Formula & Space group & Case & Method & Remark & Result \\
\hline
A15 Nb3Sn & Pm-3n & +1.6% uniaxial strain along [001], other dimensions held & GGA-PBEsol & - & DOS within ~0.2 eV of E$_{F}$ 1.352 states/eV per atom; strain energy E$_{s}$ 1.433 meV atom⁻¹; tension-positive uniaxial stress 3.091 GPa \\
Cs$_{2}$Cd$_{2}$F$_{4}$BrCl & I4mm, tetragonal & on the lattice of Rb2Cd2F4BrCl & r²SCAN & - & ⟨d$_{NN}$⟩ 2.401 Å; average distance from the Cs site to its 4 nearest neighbors 2.902 Å \\
BaBiPO$_{6}$ & P312, trigonal & - & r²SCAN+D3(BJ)-ATM & doubtful & hole effective mass (harmonic mean over directions) 4.918 m₀ \\
NbVAu2 & P4/mmm & - & GGA-PBEsol & - & wavenumber of the lowest-lying optical phonon at the Brillouin zone centre (negative if imaginary) 84.49 cm-1 \\
BaMg2O3 & Immm & at 2 GPa & WC & - & cell volume per atom 13.1 Å³ per atom \\
CsKMg$_{2}$As$_{2}$ & P4mm, tetragonal & - & GGA-PBEsol & - & elastic Debye temperature θ$_{D}$ 220.6 K \\
In$_{6}$N$_{3}$PAs$_{2}$ & P31m, trigonal & - & r²SCAN+D3(BJ)+SOC & - & enthalpy of formation -0.02 eV/atom \\
MgIn$_{2}$SiO$_{6}$ & R3, rhombohedral & - & GGA-PBEsol & - & C13 75.25 GPa; C33 221.3 GPa; C44 82.59 GPa; Voigt-Reuss-Hill Poisson ratio ν$_{VRH}$ 0.260; longitudinal wave speed c$_{L}$ in a polycrystal 6.792 km s⁻¹; v$_{t}$ (polycrystal) 3.870 km s⁻¹ \\